Computed values

According to SCAN+rVV10, neutral antisite Ti on the Mn sublattice in MnB2TiO6 [R-3] (vs. pure elements, 40 atoms/cell) (remark: doubtful: it includes the strain energy of another functional's geometry) has an energy of formation of -1.39 eV.

At the r2SCAN level, a neutral Nb vacancy (site 2 of 2) in HfTaNbN3 [P3m1] (vs. pure elements, 48 atoms/cell) shows an energy of formation of 3.33 eV.

At the MACE-MPA-0 (machine-learned potential) level, neutral antisite As on the Mn sublattice in MnRhAs [P6_3mc] (vs. pure elements, 36 atoms/cell) shows an energy of formation of 0.96 eV.

According to SevenNet-0 (machine-learned potential), a neutral Zn vacancy (site 5 of 6) in ScNi2Zn10 [P-1] (vs. pure elements, 26 atoms/cell) has an energy of formation of 0.90 eV.

At the LDA level, a neutral In vacancy (site 2 of 2) in In3AlSb4 [Amm2] (vs. pure elements, 32 atoms/cell) (remark: doubtful: it includes the strain energy of another functional's geometry) shows an energy of formation of 2.67 eV.

At the HSE06 level, neutral antisite Ag on the Pd sublattice (12-fold site) in Pd5Ag2Te [I4mm] (vs. pure elements, 32 atoms/cell) (remark: doubtful: it includes the strain energy of another functional's geometry) shows an energy of formation of 0.46 eV.

At the PET-OMat-S (machine-learned potential) level, neutral antisite Ag on the Sn sublattice (next to 2 Ag and 5 Au) in Au7AgIn6Sn2 [Pmm2] (vs. pure elements, 32 atoms/cell) (remark: doubtful) shows an energy of formation of 0.43 eV.

At the PBEsol level, a neutral Zn vacancy (site 1 of 3) in MgCd2Zn3Se6 [P3m1] (36-atom cell, from the pure elements) shows an energy of formation of 3.30 eV.

At the HSE06 level, a neutral Sc vacancy in ScCo2 [Fd-3m] (24-atom supercell, Sc-rich conditions) (remark: doubtful: it includes the strain energy of another functional's geometry) shows an energy of formation of 0.25 eV.

At the r2SCAN level, a neutral Pt vacancy in Mg8Pt2Bi3 [Cmmm] (26-atom cell, from the pure elements) shows an energy of formation of 3.29 eV.

At the rVV10 level, neutral interstitial S in Hf3PtS4Te4 [P2/m] (vs. pure elements, 24 atoms/cell) shows an energy of formation of -0.30 eV.

At the r2SCAN+D3(BJ) level, a neutral Sc interstitial in YLuSc2O6 [R3] (40-atom cell, from the pure elements) shows an energy of formation of 3.52 eV.

At the PET-OMat-S (machine-learned potential) level, a neutral Ge vacancy (site 4 of 6) in SnGe6Se3Te4 [Cm] (vs. pure elements, 42 atoms/cell) (remark: doubtful: it includes the strain energy of another functional's geometry) shows an energy of formation of -0.04 eV.

According to r2SCAN+rVV10+SOC, a neutral Sn vacancy in Pt9AlSn2 [P4/mmm] (24-atom cell, from the pure elements) (remark: doubtful: it includes the strain energy of another functional's geometry) has an energy of formation of 2.99 eV.

At the r2SCAN level, a neutral Pd vacancy in Sc3RuPd2 [P4/mmm] (vs. pure elements, 24 atoms/cell) shows an energy of formation of 2.27 eV.

At the r2SCAN level, neutral interstitial Au in AcAuAsH [P3m1] (vs. pure elements, 32 atoms/cell) shows an energy of formation of 2.34 eV.

According to PET-OMat-S+D3(BJ) (machine-learned potential), a neutral Tl-on-Cs antisite in CsTlO2 [R-3m] (28-atom cell, from the pure elements) has an energy of formation of 1.17 eV.

At the HSE06 level, the neutral H interstitial in ScAl5N6 [P-4m2] (vs. pure elements, 48 atoms/cell) (remark: doubtful: it includes the strain energy of another functional's geometry) shows an energy of formation of 1.89 eV.

At the PET-OMat-S (machine-learned potential) level, a neutral Co vacancy (site 3 of 3) in TaNbCo4 [P-6m2] (vs. pure elements, 36 atoms/cell) shows an energy of formation of 1.99 eV.

According to r2SCAN, neutral interstitial B in GaAlBN3 [Cmc2_1] (vs. pure elements, 24 atoms/cell) has an energy of formation of 4.68 eV.

According to BLYP, a neutral H vacancy in K3H2F [I4/mmm] (vs. pure elements, 30 atoms/cell) (remark: doubtful: it includes the strain energy of another functional's geometry) has an energy of formation of 1.28 eV.

At the r2SCAN level, a neutral Te vacancy (site 3 of 3) in Pb4SnSe2Te3 [Imm2] (vs. pure elements, 30 atoms/cell) shows an energy of formation of 2.24 eV.

According to PBEsol, a neutral Co vacancy in CoNi2Cu [P4/mmm] (vs. pure elements, 32 atoms/cell) has an energy of formation of 2.02 eV.

At the PBEsol level, neutral interstitial O in YZnAsO [R-3m] (vs. pure elements, 32 atoms/cell) shows an energy of formation of -2.09 eV.

At the PBEsol level, a neutral Ti vacancy (next to 3 Hf, 1 Ti and 12 Zn) in HfTi3Zn8 [P3m1] (36-atom cell, from the pure elements) shows an energy of formation of 2.11 eV.

At the PET-OMAD-S (machine-learned potential) level, a neutral Pd vacancy (14-fold site) in Ti3Pd4 [R-3] (28-atom cell, Ti-rich) shows an energy of formation of 0.75 eV.

According to TM, neutral antisite Ru on the Cr sublattice in CrRu3 [Imm2] (36-atom supercell, Cr-rich conditions) (remark: doubtful: it includes the strain energy of another functional's geometry) has an energy of formation of -0.28 eV.

According to r2SCAN, neutral antisite Cl on the Br sublattice in Cs2OsCl4Br2 [I4/mmm] (vs. pure elements, 36 atoms/cell) (remark: doubtful: the cells may differ in a second way, such as a distortion that only some of them made, so their differences needn't come from the stated change) has an energy of formation of -0.36 eV.

At the HSE06 level, a neutral La vacancy in LaGa3 [P6_3/mmc] (24-atom supercell, Ga-rich conditions) (remark: doubtful: it includes the strain energy of another functional's geometry) shows an energy of formation of 1.63 eV.

According to N12, a neutral Mo vacancy (site 2 of 2) in Rb2Mo3As3 [P-6m2] (vs. pure elements, 32 atoms/cell) (remark: doubtful: it includes the strain energy of another functional's geometry) has an energy of formation of 2.32 eV.

At the PBEsol level, a neutral Al-on-B antisite (site 2 of 2) in CaAlB3O7 [Cmme] (48-atom cell, from the pure elements) shows an energy of formation of 0.59 eV.

According to PET-OMat-S (machine-learned potential), a neutral Ti vacancy (next to 12 Ti) in Ti7Al [Fm-3m] (32-atom supercell, Al-rich conditions) has an energy of formation of 1.05 eV.